Calculations on Sn3Si5 (R3m) with GFN1-xTB (tight binding) yield a lowest optical-branch frequency at the BZ center (negative for an imaginary mode) of 30.99 cm⁻¹.
Calculations on Al5P3As2 (R3m) (+2% uniaxial strain along [0001], other dimensions held) with MACE-MPA-0 (machine-learned potential) yield a lowest optical-branch frequency at the BZ center (negative for an imaginary mode) of 63.91 cm⁻¹.